* SnO₂(110) (rutile), hydroxylated, with 4.7 terminal OH/nm² and 4.7 bridging OH/nm², O atom (in CH4InO; bonded to H and In; accepting 2 H bonds from O) of the adsorbed product of the step O-InMe2* + H2O → O-InMe(OH)* + CH4 (earlier: InMe3 binds at O-H and loses Me as CH4), at a coverage of 0.78/nm²: PBEsol ΔSCF on r2SCAN+rVV10 geometries (remark: not checked against measurements; the product may have lower forms) O 1s core-level shift with respect to O bound to 2 H atoms in gaseous H₂O -2.57 eV
* non-crystalline InGaZnO₄ formed by cooling at 3 kelvin per picosecond, Ga atom (with a share of the trapped electrons; neighbours O at 1.85, 1.93 and 2.03 Å; nearest metal Ga at 2.54 Å; 1.59 Å from the defect) at an O vacancy with one H 2.2 Å away (charge -1; as H on metal; the missing O was bonded to 2 Ga and 1 Zn; the metals nearest to the vacant site are Ga at 1.6 Å, Ga at 1.6 Å, Zn at 2.1 Å, Ga at 3.2 Å and Zn at 3.4 Å): r2SCAN (remark: not checked against measurements; a learned potential made the glass; metals trap two of the electrons, and in HSE06 such forms are almost never as stable as charge +1; without the cell's charged background, about 0.2 eV higher per unit of positive charge; with the core hole its sign may differ) initial-state Ga 1s core-level binding energy shift relative to the Ga average in the defect-free film 0.26 eV, initial-state Ga 1s core-level binding energy shift relative to the same atom in the defect-free structure 0.09 eV
* t-Hf₀.₅Zr₀.₅O₂:Lu (P42/nmc) with 6.25% Lu on the cation sublattice and 1.56% charge-compensating V_O on the O sublattice, lattice-matched to the polar phase's (111) plane under 0% biaxial strain, own minimum-energy orientation, cation disorder from a single Hf₁₅Zr₁₅Lu₂O₆₃ SQS: HSE06 on r2SCAN+rVV10 geometries (remark: not checked against measurements) shift of the highest occupied level from its position in the polar Pca2_1 film, using anion alignment -0.08 eV, CBM relative to the polar Pca21 film's CBM, anion-aligned 0.73 eV
* the reaction Ti(CH3)Cl3* → TiCl3* + CH3* on Al-terminated Al3Ti(110) precovered with 17.1 H per nm², 1.4 nm² cell: harmonic transition-state theory on r2SCAN+rVV10//rev-vdW-DF2 (remark: the same calculation in rev-vdW-DF2 missed its lab check on clean surfaces' barriers; the saddle has no imaginary mode on a rigid slab; the layer rearranges into a higher form than its reference, and a lower one may exist; the search may have missed a lower arrangement of the layer; any barrier to entering the layer is left out; may be too fast, as any rise to the separated fragments isn't counted) log10 of the reactive sticking coefficient at 300 °C, neglecting site blocking by the layer 0.0
* amorphous GaZnO_x (Ga/Zn = 2/1), Ga atom (bonded to 5 O; to 4 O without the defect; 3.39 Å from the defect) at an O vacancy (charge +2; the missing O was bonded to 2 Ga and 1 Zn; nearest metals Zn at 2.2 Å, Ga at 2.9 Å, Ga at 3.4 Å, Ga at 3.4 Å and Zn at 3.4 Å): HSE06 on r2SCAN geometries (remark: such values missed their lab check; a learned potential made the glass; includes a lasting rearrangement of the glass) ⁷¹Ga quadrupole coupling C_Q (eQV_zz/h) 28.9 MHz
* silicon (100) (clean p(2×2) buckled-dimer starting surface, added fluorine coverage 13.5 nm⁻²), one impact of a neutral 25 eV Ne atom, polar angle 0°, aim 0.1 Å from highest Si, trajectory clearing an F at 0.8 Å above the top by 1.30 Å and an F at 0.6 Å above the top by 1.50 Å, T_slab = 0 K: RPBE molecular dynamics (remark: not checked against measurements; one trajectory, not a mean) kinetic energy retained by the reflected neon 5.69 eV, percentage of initial kinetic energy retained by the reflected neon 22.8 %
* zinc-blende CdS (F4̄3m), manganese at an interstitial site (Mnᵢ): r2SCAN with HSE06 band edges (remark: a lower state may be missing; a further charge may be stable) highest stable charge state 2 e, lowest thermodynamically stable charge state 1 e
* sapphire (Al₂O₃), gallium replacing aluminum adjacent to zinc replacing aluminum (Ga_Al–Zn_Al), charge +1, spin 1, about C1 symmetry, nucleus: O with 3 Al at 1.89 to 1.96 Å and 1 Zn at 2.07 Å, 2.63 Å from the atom with the most spin: HSE06 (remark: HSE06, which gave the structure, may spread the hole too far) integrated p spin density inside the atomic PAW sphere 0.258 electrons